{"formula": "fluorinated monoclinic HfO2(001), with 7.6 bridging F per nm²", "case": "Cl atom (bonded to Hf; one of 2 alike) of intact adsorbed HfCl4, coverage 0.95 per nm²", "xc": "r2SCAN on r2SCAN+rVV10 geometries", "remark": "one of several forms of this termination; the surface is metastable, as it has a lower form", "ground-state q_Bader(Cl) [e]": -0.59, "Bader charge on Cl in the core-hole state, including the charge of the hole [e]": 0.12, "ΔN_Bader of the adsorbate (core-hole state minus ground state, overestimates charge transfer)": 0.16, "spread of initial-state Cl 2p3/2 binding-energy shifts over like sites (maximum minus minimum) [eV]": 0.30}
{"formula": "a-InGaZnO (In:Ga:Zn = 1:1:4)", "case": "O atom (neighbours Ga at 1.86 Å (which has 4 O), Zn at 2.07 Å (4 O), Zn at 2.09 Å (4 O), In at 2.19 Å (5 O); 2.15 Å from the defect) at an O vacancy (charge 0; the missing O was bonded to 1 In, 1 Ga and 1 Zn; nearest metals In at 1.9 Å, Zn at 2.0 Å, Ga at 2.0 Å, Zn at 3.2 Å and Zn at 3.3 Å)", "xc": "r2SCAN with a full core hole", "remark": "such values missed their lab check; a learned potential made the glass; it may ionize in a larger cell", "defect-induced shift of the same atom's O K-edge onset [eV]": -0.18, "O K-edge absorption centroid shift relative to the same atom without the defect [eV]": 0.02}